Computed values

tetragonal AuSrSi₃ (I4mm) | PBE | mass per unit volume 6.21 g cm⁻³ | energy above the convex hull of competing phases 16 meV atom⁻¹ | cohesive energy of the solid 4.04 eV/atom | DOS at EF 0.28 per eV per atom
tetragonal CoEu₂Si₂O₇ (P-42₁m) | r2SCAN+U | net magnetic moment μ 0.9 μ_B/atom
rhombohedral Al₂ZrLu (R3m) | r2SCAN | largest site-resolved magnetic moment 0.28 Bohr magnetons | spontaneous magnetization 0.00 T | absolute spin polarisation at the Fermi level 0.0 % | magnetic energy difference ΔE = E_other − EFM (lowest-energy other order) -2 meV per magnetic atom
orthorhombic SnCu₂Tl₂S₄ (C222) | HSEsol | calculated energy band gap 0.9 eV [experiment: SnCu2Tl2S4 (orthorhombic): band gap 1.4 eV]
rhombohedral ZrNaSe₂ (R-3m) | HSE06 | formation energy per atom -1.5 eV/atom
orthorhombic MoHfSi (Pnma) | r2SCAN | calculated energy band gap 0.0 eV
NaBaPdH3 (P63/mmc) | r2SCAN | ion-clamped dielectric constant (r²SCAN) 5.51
orthorhombic TbSI (Cmcm) | PBE (remark: 4f moments left out) | net magnetic moment μ 0.0 μ_B/atom
KNi(SeH)Se (P21/m) | r2SCAN | calculated lowest direct bandgap 0.88 eV
CeRhBi (Pnma) | HSE06 | calculated energy band gap 0.0 eV
trigonal USc₂O₄Te (P-3m1) | the learned potential PET-OMATPES, at its own relaxed structure and not DFT's | volume after relaxation with a machine learning potential 15.69 Å³/atom | E_f (MLIP energies, MLIP-relaxed geometries) -2.993 eV/atom | ΔE_MLIP vs. competing phases (all phases MLIP-relaxed) 299 meV atom⁻¹
rhombohedral Lu₂TeI₂ (R-3m) | r2SCAN+rVV10 | mass per unit volume 7.70 g cm⁻³ | cohesive energy of the solid 4.18 eV/atom | DOS at EF 0.418 per eV per atom
tetragonal PdLaSi₃ (I4mm) | r2SCAN+rVV10 | net magnetic moment μ 0.0 μ_B/atom
tetragonal In₄Y₃Eu (I4/mmm) | r2SCAN | mass per unit volume 6.68 g cm⁻³ | energy above the convex hull of competing phases 10 meV atom⁻¹ | cohesive energy of the solid 3.62 eV/atom | DOS at EF 0.52 per eV per atom
orthorhombic AuAgCs₂ (Cmcm) | r2SCAN | net magnetic moment μ 0.0 μ_B/atom
rhombohedral perovskite TiHgO₃ (R-3c) | PBE | K0 181 GPa
hexagonal Fe₃TiScGe (P6₃mc) | r2SCAN | formation energy per atom -0.4 eV/atom
rhombohedral SnP₂S₆ (R3) | r2SCAN | mass per unit volume 2.87 g cm⁻³ | energy above the convex hull of competing phases -39 meV atom⁻¹ | cohesive energy of the solid 3.45 eV/atom
monoclinic AlCsSe₂ (C2/c) | r2SCAN | mass per unit volume 3.79 g cm⁻³
C14 Laves phase TiFe2 (P63/mmc) | PBE | calculated energy band gap 0.0 eV
monoclinic HgAg₂RaSb₂ (P2₁/m), element: Sb | r2SCAN+rVV10 | principal EFG component Vzz at Sb -38.70 10²¹ V/m² | EFG asymmetry parameter η at Sb 0.31 | CQ(¹²¹Sb) 508.1 MHz | max ν_NQR(¹²¹Sb) 149.6 MHz
hexagonal Ga₃Ir₃VTi₂ (P6₃/mmc) | PBE | net magnetic moment μ 0.0 μ_B/atom
monoclinic Eu₂S₃O₁₂ (C2) | r2SCAN | average volume per atom 18 Å³/atom
Cu2AlBS4 (I-4) | r2SCAN | energy above the convex hull of competing phases 12 meV atom⁻¹